DFT results

crystal & theory & remark & 0 K thermochemical limit for the reaction [eV] \\
\hline
the gas-phase dissociative electron attachment e⁻ + RuCl2(CO)3 → RuCl(CO)3 + Cl⁻ & B2GP-PLYP-D3(BJ)//ωB97X-D3(BJ) & not checked against measurements & -0.49 \\
dissociative attachment process e + SO2F2 → O⁻ + SOF2 in the gas phase & r²SCAN-D4//ωB97X-D3(BJ) & not checked against measurements & 2.81 \\
gas-phase ion-pair formation e⁻ + ZnEt(tBu) → Zn(tBu)⁺ + C2H5⁻ + e⁻ & PBE0-D3(BJ)//ωB97X-D3(BJ) & not checked against measurements & 9.49 \\
dissociative ionization of gaseous MoOBr4 into MoOBr3 + Br⁺ + 2 e⁻ by electron impact & ωB97M-V//ωB97X-D3(BJ) & not checked against measurements & 12.75 \\
Cl-loss channel forming AlCl(NSi2H6)⁻ in DEA to gaseous AlCl2(NSi2H6) & r²SCAN-D4//ωB97X-D3(BJ) & not checked against measurements & 2.93 \\
gas-phase dissociative ionization e⁻ + HfCl2(OEt) → HfCl2⁺ + OEt + 2 e⁻ & ωB97M-V//ωB97X-D3(BJ) & not checked against measurements; a structure keeps a stray imaginary mode & 12.74 \\
gas-phase ion-pair formation e⁻ + RuCpCl(CO)2 → RuCp(CO)2⁺ + Cl⁻ + e⁻ & PBE0-D3(BJ)//ωB97X-D3(BJ) & not checked against measurements & 6.71 \\
Cl⁻ + Au channel in DEA to gaseous AuCl & PBE0-D3(BJ)//ωB97X-D3(BJ) & not checked against measurements & -0.61 \\
gas-phase dissociative ionization e⁻ + SnMe(OH)3 → SnMe(OH)2 + OH⁺ + 2 e⁻ & B2GP-PLYP-D3(BJ)//ωB97X-D3(BJ) & not checked against measurements & 16.83 \\
Cl-loss channel forming ZrF2Cl⁻ in DEA to gaseous ZrF2Cl2 & r²SCAN-D4//ωB97X-D3(BJ) & not checked against measurements & 4.12 \\
gas-phase dissociative electron attachment e⁻ + AlMe(NEtMe) → AlMe + NEtMe⁻ & r²SCAN-D4//ωB97X-D3(BJ) & not checked against measurements & 1.96 \\
ionizing electron collision that splits a free TeF molecule to give F + Te⁺ + 2e & B2GP-PLYP-D3(BJ)//ωB97X-D3(BJ) & not checked against measurements & 12.32 \\
dissociative electron attachment to gas-phase SnH2(NH2)2 producing SnH2(NH2)⁻ and NH2 & PBE0-D3(BJ)//ωB97X-D3(BJ) & not checked against measurements & 1.30 \\
the gas-phase dissociative ionization e⁻ + PO(OH)2 → P(OH)2 + O⁺ + 2 e⁻ & r²SCAN-D4//ωB97X-D3(BJ) & not checked against measurements & 19.28 \\
the gas-phase dissociative electron attachment e⁻ + In(SH)3 → In(SH)2 + SH⁻ & PBE0-D3(BJ)//ωB97X-D3(BJ) & not checked against measurements & 0.81 \\
e + SiF2I → I + SiF2+ + 2e (dissociative ionization, gas phase) & PBE0-D3(BJ)//ωB97X-D3(BJ) & not checked against measurements & 12.00 \\